Computed values

- NiAg2 (space group Fmmm, no. 69): GGA-PBEsol volume per atom 14.5 A^3/atom
- SrCaPBr (space group P4/mmm, no. 123), (110) face, 6.1 Å thick film: GGA-PBE electron affinity χ 2.02 eV
- germanium(II) sulfide (GeS) (space group R3m, no. 160), (11-20) face, 9.4 Å thick film: HSE06@PBE calculated VBM–CBM gap 1.15 eV; vs experiment: bulk GeS (Pnma): band gap = 1.65 eV
- Hf2V2GeSi (space group P4mm), neutral Si-on-Ge antisite, 24-atom cell, from the pure elements: PET-MAD-S 1.6 (machine-learned potential) E_f -0.27 eV